First-principles data

At the vdW-DF2 level, the OH adsorption complex on fully NH-terminated TiN(111), the NH sitting in the following N layer positions (coverage 1.08 per nm², intact) (remark: an idealized termination; a bond of the surface opens) shows a length of the shortest adsorbate-to-surface O-Ti bond of 1.85 Å.